Computed values

tetragonal AgLaCoAl2 (#123) by LDA -> volume per atom 19.2 Å³/atom
tetragonal Sc2NbVSi2 (#115) by GGA-PBEsol -> volume per atom 17.1 Å³/atom